* trigonal Pb2Si6C7Ge (P3m1, #156), biaxially strained by -1.2% in the (0001) plane: GFN1-xTB (tight binding) density of states within about 0.4 eV of the Fermi level 0.234 states/eV per atom, energy relative to the unstrained cell 4.053 meV/atom, mean in-plane stress, positive in tension -4.024 GPa
* ferroelectric lithium niobate (R3c, #161): DFT-PBEsol calculated band gap 3.47 eV; vs experimental value: optical gap 3.85 eV (single crystal, congruent composition, absorption edge at 322 nm)